DFT results

DFT (PBE) gives tetragonal FeGe2LaMn [I-4m2] (under uniaxial strain of +3% in the [110] direction) (remark: doubtful) a N(E) within ~0.2 eV of E_F of 0.790 states/eV per atom, a spin polarisation of the electronic states near the Fermi level of 20.92 %, a highest spin moment of any atom of 2.944 μB, a strain energy per atom of 5.007 meV per atom and a tension-positive uniaxial stress of 2.542 GPa.
SCAN gives Ir2Pd [I4/mmm] a N(E) within ~0.2 eV of E_F of 1.196 states/eV per atom.
WC gives rhombohedral ordered InP0.5Sb0.5 [R-3m] ((0001) in-plane biaxial strain of +3%) a N(E) within ~0.2 eV of E_F of 0.518 states/eV per atom and a mean Fermi velocity ⟨v_F⟩ of 7.738 10⁵ m/s.
SCAN gives tetragonal BrClZr [P4/nmm] (lattice fixed to that of TiBrCl) a N(E) within ~0.2 eV of E_F of 1.536 states/eV per atom.
LAK gives hexagonal Co2NiRu [P-6m2] (remark: not the ground state) a N(E) within ~0.2 eV of E_F of 1.002 states/eV per atom, a mean Fermi velocity ⟨v_F⟩ of 2.983 10⁵ m/s, a spin polarisation of the electronic states near the Fermi level of -45.40 % and a highest spin moment of any atom of 2.054 μB.
DFT (PBEsol) gives tetragonal Ba2O6PbSn [P4/mmm] ((001) in-plane biaxial strain of -0.75%) a N(E) within ~0.2 eV of E_F of 0.038 states/eV per atom, a strain energy per atom of 1.676 meV per atom and a mean biaxial stress (tension positive) of -2.203 GPa.
DFT-LDA gives Sc3AuN [Pm-3m] a N(E) within ~0.2 eV of E_F of 1.315 states/eV per atom, a modulus of rigidity (Hill average) of 61.02 GPa, an isotropic Young's modulus in the Voigt–Reuss–Hill (VRH) scheme of 159.8 GPa, a single-crystal elastic constant C11 of 219.7 GPa, a single-crystal elastic constant C12 of 99.98 GPa and a single-crystal elastic constant C44 of 61.80 GPa.
LDA+SOC predicts that trigonal GaGe2SbTe5 [P3m1] has a N(E) within ~0.2 eV of E_F of 0.330 states/eV per atom.
r2SCAN meta-GGA predicts that Mg6AlSn [P-6m2] has a N(E) within ~0.2 eV of E_F of 0.335 states/eV per atom.
PW91 predicts that hexagonal PRuSc [P-62m] has a N(E) within ~0.2 eV of E_F of 0.330 states/eV per atom.
DFT (PBE) gives HfN [P63/mmc] (+1.6% uniaxial strain along [0001], other dimensions held) a N(E) within ~0.2 eV of E_F of 0.284 states/eV per atom, a strain energy per atom of 4.899 meV per atom and a tension-positive uniaxial stress of 8.613 GPa.
WC gives tetragonal Ag2Sb [P4/nmm] a N(E) within ~0.2 eV of E_F of 0.359 states/eV per atom.
r2SCAN+rVV10 gives tetragonal Al4Pd4SrZr [P4mm] a N(E) within ~0.2 eV of E_F of 0.580 states/eV per atom.
DFT (PBE) gives cubic FePtV6 [Pm-3] a N(E) within ~0.2 eV of E_F of 0.745 states/eV per atom.
rev-vdW-DF2 gives tetragonal CuO4Sn3 [P4mm] ((100) in-plane biaxial strain of +4.5%) a N(E) within ~0.2 eV of E_F of 0.229 states/eV per atom and a mean biaxial stress (tension positive) of 2.135 GPa.
r2SCAN meta-GGA predicts that Sr2CrPbO6 [Fm-3m] has a N(E) within ~0.2 eV of E_F of 0.485 states/eV per atom, a spin polarisation of the electronic states near the Fermi level of 100 % and a highest spin moment of any atom of 2.075 μB.
optB86b-vdW predicts that MgFeO2 [R-3m] has a N(E) within ~0.2 eV of E_F of 0.452 states/eV per atom, a mean Fermi velocity ⟨v_F⟩ of 1.913 10⁵ m/s, a spin polarisation of the electronic states near the Fermi level of -100 % and a highest spin moment of any atom of 3.549 μB.
optB88-vdW predicts that orthorhombic Ge2Si2TaTi3 [Pmmm] has a N(E) within ~0.2 eV of E_F of 0.591 states/eV per atom.
DFT (PBEsol) gives trigonal Cu2Rh [P-3m1] a N(E) within ~0.2 eV of E_F of 0.793 states/eV per atom, a mean Fermi velocity ⟨v_F⟩ of 3.922 10⁵ m/s, an isotropically averaged Drude plasma energy of 6.647 eV, a free-carrier plasma energy in the ab plane of 6.856 eV, a c-axis Drude plasma frequency of 6.207 eV and an orientation-averaged ρλ product of 7.115 10⁻¹⁶ Ω m².
DFT-LDA gives trigonal SSe3TiW [P3m1] a N(E) within ~0.2 eV of E_F of 0.229 states/eV per atom.
DFT (PBEsol) gives hexagonal CHf2Mo2N3 [P-6m2] a N(E) within ~0.2 eV of E_F of 0.490 states/eV per atom.
r2SCAN meta-GGA gives δ-titanium mononitride a N(E) within ~0.2 eV of E_F of 0.407 states/eV per atom and a mean Fermi velocity ⟨v_F⟩ of 7.348 10⁵ m/s.
PW91 predicts that orthorhombic H2PbSnV2 [Pmm2] has a N(E) within ~0.2 eV of E_F of 0.807 states/eV per atom, a spin polarisation of the electronic states near the Fermi level of 32.87 % and a highest spin moment of any atom of 1.182 μB.
DFT-LDA predicts that trigonal C2SiTa [P3m1] has a N(E) within ~0.2 eV of E_F of 0.291 states/eV per atom.
r2SCAN meta-GGA gives orthorhombic Ge2HfNi [Pmc21] a N(E) within ~0.2 eV of E_F of 0.517 states/eV per atom.
DFT (PBEsol) predicts that cubic FeLa2S6Sn [Fm-3m] has a N(E) within ~0.2 eV of E_F of 0.602 states/eV per atom, a spin polarisation of the electronic states near the Fermi level of -81.32 % and a highest spin moment of any atom of 1.460 μB.
DFT-LDA gives monoclinic PtTe4Ti [P2/m] a N(E) within ~0.2 eV of E_F of 0.609 states/eV per atom and a highest spin moment of any atom of 0.000 μB.
DFT (PBE) gives trigonal AuCu2NiSn4 [P3m1] a N(E) within ~0.2 eV of E_F of 0.345 states/eV per atom, a modulus of rigidity (Hill average) of 34.57 GPa, an isotropic Young's modulus in the Voigt–Reuss–Hill (VRH) scheme of 91.84 GPa, a single-crystal elastic constant C11 of 123.8 GPa, a single-crystal elastic constant C12 of 83.36 GPa and a single-crystal elastic constant C13 of 59.21 GPa.
rev-vdW-DF2 gives 1T-TiSe2 [P-3m1] (+0.8% biaxial strain in the (0001) plane) a N(E) within ~0.2 eV of E_F of 0.304 states/eV per atom, a mean Fermi velocity ⟨v_F⟩ of 3.694 10⁵ m/s, a strain energy per atom of 0.863 meV per atom and a mean biaxial stress (tension positive) of 1.024 GPa.
DFT-LDA predicts that 1T-TaS2 [P-3m1] has a N(E) within ~0.2 eV of E_F of 0.453 states/eV per atom and a mean Fermi velocity ⟨v_F⟩ of 5.749 10⁵ m/s.
DFT (PBE) gives tetragonal IrLaSi3 [I4mm] a N(E) within ~0.2 eV of E_F of 0.316 states/eV per atom, an isotropically averaged Drude plasma energy of 3.894 eV, a free-carrier plasma energy in the ab plane of 3.909 eV, a c-axis Drude plasma frequency of 3.865 eV, an orientation-averaged ρλ product of 19.41 10⁻¹⁶ Ω m² and an ab-plane ρ × λ of 19.73 10⁻¹⁶ Ω m².
DFT-LDA predicts that LaNi2P2 [I4/mmm] has a N(E) within ~0.2 eV of E_F of 0.385 states/eV per atom.